{"compound": "gas-phase ion-pair formation e⁻ + Zn(allyl)2 → Zn(allyl)⁺ + allyl⁻ + e⁻", "method": "ωB97M-V//ωB97X-D3(BJ)", "remark": "not checked against measurements", "thermochemical threshold energy at 0 K [eV]": 8.87}
{"compound": "one Mn atom on free-standing monolayer 1T-HfS2 with one S vacancy in the upper face", "method": "rev-vdW-DF2 on r²SCAN+rVV10 geometries", "remark": "not checked against measurements", "barrier to pass through the sheet from where it lands (from above) [eV]": 1.73, "barrier to pass through the sheet from where it lands (from below) [eV]": 2.20}
{"compound": "methylated amorphous SiO2 with 2.8 Si-CH3/nm² and 1.4 OH/nm² (model of SiOCH)", "system": "reaction O-[C6H15Si]* + Ru(EtCp)2 → O-Ru(EtCp)* + [C6H15Si]EtCp (Ru(EtCp)2 = bis(ethylcyclopentadienyl)ruthenium) at a full inhibitor layer of (tert-butyl)(dimethylamino)dimethylsilane (bound by SiMe2(tBu)(NMe2) + H* → SiC6H15* + C2H7N; 0.7 per nm²), 1.45 nm² cell, gas at 10 Pa", "method": "transition-state theory on HSE06-D3(BJ)//r²SCAN+rVV10", "remark": "not checked against measurements; a structure isn't fully relaxed; from a constrained structure, not a true saddle; one patch of a glass that a learned potential made; the final products' energy is unknown; the slab may have a lower form; with estimated vibrations", "log10 of the net rate per site in s⁻¹, ignoring competing reactions (150 °C)": -33.3, "log10 of the net rate per site in s⁻¹, ignoring competing reactions (250 °C)": -27.1, "log10 of the net rate per site in s⁻¹, ignoring competing reactions (350 °C)": -23.0}
{"compound": "a-In–Ga–Zn–O with cation ratio In:Ga:Zn = 2:1:1", "system": "In atom (neighbours O at 2.02, 2.02, 2.13, 2.15 and 2.17 Å; nearest metal Zn at 3.08 Å; 2.52 Å from the defect) at interstitial H (charge +1; as a hydroxyl; nearest metals In at 2.4 Å, In at 2.5 Å, Ga at 2.6 Å, In at 2.8 Å and In at 3.0 Å)", "method": "r²SCAN", "remark": "not checked against measurements; a learned potential made the glass; without the cell's charged background, about 0.2 eV higher per unit of positive charge; with the core hole its sign may differ", "initial-state In 1s binding-energy shift (relative to its element's mean in the defect-free film) [eV]": -0.19, "initial-state In 1s binding-energy shift (relative to the same atom without the defect) [eV]": 0.46}
{"compound": "Br2 on clean Si(100)-p(2×2) with buckled dimers", "system": "coverage 0.85 per nm², reacted: split into 2 × Br (on Si), 1 Br-Br bond opened", "method": "r²SCAN+rVV10", "remark": "this method missed its lab check", "reactive adsorption energy from the gas (negative if exothermic) [eV]": -4.94}
{"compound": "a-In–Ga–Zn–O with cation ratio In:Ga:Zn = 3:2:1", "system": "In atom (neighbours O at 2.08, 2.09, 2.14, 2.15 and 2.46 Å; H at 2.02 Å; nearest metal In at 3.16 Å; 2.02 Å from the defect) at an O vacancy holding one H (charge 0; as H on metal; the missing O was bonded to 3 In; nearest metals In at 2.0 Å, In at 2.3 Å, In at 2.5 Å, In at 3.0 Å and In at 3.5 Å)", "method": "LAK on r²SCAN geometries", "remark": "not checked against measurements; a learned potential made the glass; it may ionize in a larger cell; the isotropic part lacks core polarization; this form is never the stable one in HSE06", "isotropic ¹¹⁵In hyperfine coupling [MHz]": 216, "principal ¹¹⁵In hyperfine value (smallest in size) [MHz]": 197, "principal ¹¹⁵In hyperfine value (middle in size) [MHz]": 198, "principal ¹¹⁵In hyperfine value (largest in size) [MHz]": 253}
{"compound": "molybdenum disilicide", "space_group": "I4/mmm", "system": "freestanding 1.36-nm-thick (110)-oriented thin film, 6 atomic layers", "method": "PBEsol on rescaled r²SCAN geometries", "remark": "this method missed its lab check on elements' work functions", "work function [eV]": 4.23}
{"compound": "Cu(hfac)(cod) adsorbed on Cu(111)", "system": "cod: 1,5-cyclooctadiene, hfac: hexafluoroacetylacetonate", "method": "RPBE//rev-vdW-DF2", "remark": "the same calculation in rev-vdW-DF2 missed its lab check; some starts fell apart, so it may be short-lived", "adsorption energy (negative if bound) [eV]": 0.80, "formation energy (against Cu(s), CH4(g), H2O(g), HF(g) and H2(g)) [eV]": 21.69}